Computed values

Formula; Method; Remark; Relative energy of the surface-bond-cleaving geometry versus the lowest-lying intact geometry [eV]
supported Ni_6 cluster on θ-TaN(0001) terminated by a complete NH layer at the next N positions; DFT-PBEsol; "an idealized termination; the same calculation in r2SCAN+rVV10 missed its lab check; reactions weren't searched for, so a lower one may exist"; -3.13
a 4-atom Pd cluster on bare CoSi2(111), ending in a Si-Co-Si trilayer; r2SCAN+rVV10; "this method missed its lab check; reactions weren't searched for, so a lower one may exist"; 0.03
a 6-atom Nb cluster on TiN(111), with a full layer of NH in the places of the next N; r2SCAN+rVV10; "an idealized termination; this method missed its lab check; reactions weren't searched for, so a lower one may exist"; -13.10
1T-PtSe₂-monolayer-supported Re5 cluster; r2SCAN+rVV10; "this method missed its lab check; reactions weren't searched for, so a lower one may exist"; -6.05
Re_6 adsorbed on C54-phase TiSi₂(001), clean surface; r2SCAN+rVV10; "the thin slab distorts; the surface is metastable, as it has a lower form; this method missed its lab check; reactions weren't searched for, so a lower one may exist"; -3.77
Fe_2 cluster on α-cristobalite SiO₂(101) with 4.9 single silanols per nm²; r2SCAN+rVV10; "this method missed its lab check; reactions weren't searched for, so a lower one may exist"; -1.98
Pd_4 on Si(111) terminated with 1 ML CH₃, counted as one CH₃ per top Si atom; r2SCAN+rVV10; "this method missed its lab check; reactions weren't searched for, so a lower one may exist"; 0.34
Ta6 cluster on Pt(111); r2SCAN+rVV10; "this method missed its lab check; reactions weren't searched for, so a lower one may exist"; -3.06